harmonic transition-state theory on rev-vdW-DF2 run on reaction Ru(EtCp)2* → Ru(EtCp)* + (EtCp)* on Ru(0001) precovered with 5.0 O per nm², 1.59 nm² surface supercell (remark: this method missed its lab check on clean surfaces' barriers; a lower path, on which other bonds change too, may exist; the path may rise further; only an estimate, as no saddle converged; may be too fast, as any rise to the separated fragments isn't counted) finished: log10 of the forward rate constant in s⁻¹ (200 °C) = -4.7, log10 of the forward rate constant in s⁻¹ (300 °C) = -1.6, log10 of the forward rate constant in s⁻¹ (400 °C) = 0.6
harmonic transition-state theory on optB88-vdW//rev-vdW-DF2 run on the reaction Mo(CH2CHCHCH2)(CH2CHCCH2)* → Mo(CH2CHCHCH2)* + CH2CHCCH2* on Mo(110) (remark: the same calculation in rev-vdW-DF2 missed its lab check on barriers; the barrier may be far too high, as the path may not begin at the reactant's lowest pose) finished: log10 of the forward rate constant in s⁻¹ (200 °C) = 2.5, log10 of the forward rate constant in s⁻¹ (300 °C) = 4.6, log10 of the forward rate constant in s⁻¹ (400 °C) = 6.1, log10 of the backward rate constant in s⁻¹ (300 °C, per site at unit coverages) = 1.4
harmonic transition-state theory on optB88-vdW//rev-vdW-DF2 run on surface reaction CCHCH2O_ads → CCHCHO_ads + H_ads on single-crystal Co(0001) (remark: the same calculation in rev-vdW-DF2 missed its lab check on barriers) finished: log10 of the forward rate constant in s⁻¹ (200 °C) = 5.9, log10 of the forward rate constant in s⁻¹ (300 °C) = 7.2, log10 of the forward rate constant in s⁻¹ (400 °C) = 8.1, log10 of the backward rate constant in s⁻¹ (300 °C, per site at unit coverages) = 3.6
harmonic transition-state theory on rev-vdW-DF2 run on the reaction WHO2Cl* → WO2Cl* + H* on W(110) (remark: this method missed its lab check on barriers) finished: log10 of the forward rate constant in s⁻¹ (200 °C) = 12.8, log10 of the forward rate constant in s⁻¹ (300 °C) = 12.9, log10 of the forward rate constant in s⁻¹ (400 °C) = 13.0, log10 of the backward rate constant in s⁻¹ (300 °C, per site at unit coverages) = 8.4